Calculated properties

[PET-MAD-S 1.6 (machine-learned potential)] cadmium silver antimonide CdAg4Sb2 (R-3m): volume = 21.8 Å^3/atom